Calculated properties

PET-OMat-S (machine-learned potential) run on intermetallic FeCoZn (P3m1) finished: C11 = 248.0 GPa, C12 = 103.0 GPa, C13 = 61.68 GPa, C33 = 282.8 GPa, C44 = 37.46 GPa